Calculated properties

Within PBEsol, L21 YCu₂In is found to have a DOS within ~0.2 eV of E_F of 0.346 states/eV per atom, an average v_F of 6.580 10⁵ m/s, a VRH shear modulus G of 42.87 GPa, an E_VRH of 112.1 GPa, a stiffness matrix element C11 of 142.1 GPa and a stiffness matrix element C12 of 74.88 GPa.